| Compound | Space group | Functional | Formation energy [eV per atom] |
|---|---|---|---|
| Zn3O2S | P3 | r2SCAN+rVV10 | -1.40 |